First-principles data

monoclinic Mo3WS8 (Cm), uniaxially strained by +1% along [001] | PBE+D3(BJ) (remark: without LO-TO splitting) | highest-frequency Γ mode without LO–TO splitting 466 cm-1
hexagonal Al6CuIr (P-6m2) | WC (remark: doubtful: it includes the strain energy of another functional's geometry) | ΔE_f -0.29 eV atom⁻¹
cubic MoTi (Pm-3m) | r2SCAN | ΔE_f -0.01 eV atom⁻¹
NbHfS4, sheet, -1% in-plane biaxial strain | PBEsol | average DOS within approximately ±0.2 eV of the Fermi level 0.364 states/eV per atom